DFT results

We ran HSE06 on GaN₆Sc₄Y (P3m1, no. 156) and found that its crystallographic density Dx is 5.091 g cm⁻³, its mean nearest-neighbor separation is 2.240 Å, its lattice parameter a is 3.203 Å, its unit-cell edge length c is 15.51 Å and its mean bond length between the Ga site and its 6 nearest neighbours is 2.187 Å.
We ran optPBE-vdW on weberite-type La₃NbO₇ (Pnma, no. 62) ((100) biaxial strain, ε = -2.4%) and found that its hole eff. mass (directional harmonic avg.) is 2.199 m_e.
We ran mBEEF on AsFe₈P₂Sb₅ (Cm, no. 8) (remark: doubtful: it includes the strain energy of another functional's geometry) and found that its formation energy from the elements is -0.01 eV/atom.
When rock salt AsIn (at 3 GPa) is calculated with HSE06, the electronic DOS in a window of about ±0.2 eV centered on the Fermi energy is 0.438 states/eV per atom and the ⟨vF⟩ is 9.807 10⁵ m/s.